Ti₃Si [I4̄]
functional: DFT-r2SCAN
log moment slope with log volume: 10.4
hydrostatic bulk modulus: 129 GPa

Ca₅MgGa₆ [Immm]
functional: DFT-r2SCAN
mean Bader charge (Ca): 1.30 e
mean Bader charge (Mg): 1.50 e
mean Bader charge (Ga): -1.33 e

Mn₃In₂Br₈ [C2/m]
functional: r²SCAN+U+rVV10
mean Bader charge (Mn): 1.36 e
mean Bader charge (In): 0.76 e
mean Bader charge (Br): -0.70 e

Nd₃CuSnS₇ [P6₃]
functional: DFT-r2SCAN
remark: 4f levels left out
calculated band gap: 2.03 eV

Ca₅V₃O₁₂Cl apatite
functional: DFT-r2SCAN
volume: 14.3 Å³ per atom

Y₂MgTe₄ [C2/m]
functional: DFT-HSE06
calculated band gap: 1.54 eV

MgCd₂Se₂S [Cmc2₁]
functional: GW (G0W0@r²SCAN)
calculated band gap: 2.90 eV

Co₂SbTe₂ [P6₃/mmc]
functional: r²SCAN+rVV10
absorption of a small sphere in water (400 to 700 nm): 16 μm²/μm³
absorption of a small sphere in water (700 to 1350 nm): 5.8 μm²/μm³